First-principles data

At the r2SCAN+rVV10 level, IrTe$_{2}$ in C2/m shows a density of 10.37 g/cm³, an energy above competing phases of -59 meV/atom, a cohesive energy of 4.54 eV/atom and a states at Fermi level of 0.17 per eV per atom. In the lab, IrTe2 (P-3m1) shows a density of 10.3 g/cm³ (X-ray density).
At the DFT (r2SCAN) level, La$_{2}$O$_{2}$(O$_{2}$) in C2/m shows a density of 6.06 g/cm³ and an energy above competing phases of -71 meV/atom.
At the r2SCAN+rVV10 level, LaSn$_{5}$ in Pmma shows a bulk modulus of 55 GPa.
At the r2SCAN+rVV10 level, In$_{24}$RuSi$_{11}$S$_{36}$ in P1 shows a formation energy of -0.5 eV per atom.